## elementary step CNC(CH₃)(O)NC* + * → CH₃C(O)NC* + CN* on Rh(111)
rev-vdW-DF2 results
C-N distance in the transition state (breaking bond): 1.75 Å
magnitude of the transition state's imaginary frequency (rigid slab): 340 cm-1
net Bader charge on the adsorbate in the transition state: -0.97 e
zero-point correction to the forward barrier: -0.03 eV

## elementary step CH₃C(N)NC(CH)O* + * → CH₃C(N)N* + CHCO* on Cu(111)
rev-vdW-DF2 results
C-N distance in the transition state (breaking bond): 2.31 Å
magnitude of the transition state's imaginary frequency (rigid slab): 224 cm-1
net Bader charge on the adsorbate in the transition state: -1.57 e
zero-point correction to the forward barrier: -0.09 eV

## elementary step CHNH* + * → CH* + NH* on Mo(111)
rev-vdW-DF2 results
C-N distance in the transition state (breaking bond): 1.90 Å
magnitude of the transition state's imaginary frequency (rigid slab): 483 cm-1
net Bader charge on the adsorbate in the transition state: -1.53 e
zero-point correction to the forward barrier: -0.06 eV

## surface dissociation step CH₂N* + * → CH₂* + N* on Al/Sc-terminated Al₃Sc(111)
rev-vdW-DF2 results
C-N distance in the transition state (breaking bond): 2.21 Å
magnitude of the transition state's imaginary frequency (rigid slab): 353 cm-1
net Bader charge on the adsorbate in the transition state: -2.63 e
zero-point correction to the forward barrier: -0.09 eV

## elementary step CH₂NH* → CH₂* + NH* on the Ru/Si-terminated (110) surface of RuSi in the CsCl structure type
rev-vdW-DF2 results
C-N distance in the transition state (breaking bond): 2.19 Å
magnitude of the transition state's imaginary frequency (rigid slab): 383 cm-1
net Bader charge on the adsorbate in the transition state: -1.19 e
zero-point correction to the forward barrier: -0.12 eV

## bond scission of adsorbed CH₃NH that gives CH₃* and NH* on the Si-terminated (101̄2) surface of TaSi₂
rev-vdW-DF2 results
remark: the surface itself rearranges
C-N distance in the transition state (breaking bond): 2.15 Å
magnitude of the transition state's imaginary frequency (rigid slab): 549 cm-1
net Bader charge on the adsorbate in the transition state: -1.01 e
zero-point correction to the forward barrier: -0.17 eV

## CH₂N* dissociation to CH₂* + N* at the (0001) surface of cobalt
rev-vdW-DF2 results
C-N distance in the transition state (breaking bond): 1.89 Å
magnitude of the transition state's imaginary frequency (rigid slab): 549 cm-1
net Bader charge on the adsorbate in the transition state: -1.01 e
zero-point correction to the forward barrier: -0.11 eV

## dissociation of adsorbed CN into C and N adatoms on the Al-terminated Al₃Ti(110) surface
rev-vdW-DF2 results
C-N distance in the transition state (breaking bond): 2.02 Å
magnitude of the transition state's imaginary frequency (rigid slab): 359 cm-1
net Bader charge on the adsorbate in the transition state: -3.56 e
zero-point correction to the forward barrier: -0.04 eV

## elementary step CH₃C(O)NCH* + * → CH₃C(O)N* + CH* on Ni(111)
rev-vdW-DF2 results
C-N distance in the transition state (breaking bond): 1.76 Å
magnitude of the transition state's imaginary frequency (rigid slab): 525 cm-1
net Bader charge on the adsorbate in the transition state: -1.00 e
zero-point correction to the forward barrier: -0.09 eV

## dissociation of adsorbed CN into C and N adatoms on the Si-terminated Mo₃Si(110) surface
rev-vdW-DF2 results
remark: the barrier may be too low, as DFT didn't follow the whole path
C-N distance in the transition state (breaking bond): 2.17 Å
magnitude of the transition state's imaginary frequency (rigid slab): 201 cm-1
net Bader charge on the adsorbate in the transition state: -2.76 e
zero-point correction to the forward barrier: -0.04 eV

## CNH* → NH* + C* on the Si/Ti-terminated C54-TiSi₂(131) surface (a < b < c)
rev-vdW-DF2 results
C-N distance in the transition state (breaking bond): 2.17 Å
magnitude of the transition state's imaginary frequency (rigid slab): 437 cm-1
net Bader charge on the adsorbate in the transition state: -2.70 e
zero-point correction to the forward barrier: -0.09 eV

## reaction CN* → C* + N* on Al-terminated θ-CuAl2(001)
rev-vdW-DF2 results
remark: the surface itself rearranges
C-N distance in the transition state (breaking bond): 1.92 Å
magnitude of the transition state's imaginary frequency (rigid slab): 328 cm-1
net Bader charge on the adsorbate in the transition state: -3.77 e
zero-point correction to the forward barrier: -0.07 eV